DFT results

| formula | case | theory | remark | PL band width W(0 K) for hole capture by the -1 state [eV] |
|---|---|---|---|---|
| baddeleyite-type HfO2 | nitrogen in an interstitial position (N_i), total magnetization (μB): 1 for q = 0, 0 for q = -1 | HISS | the host also self-traps holes; such values missed their lab check | 0.58 |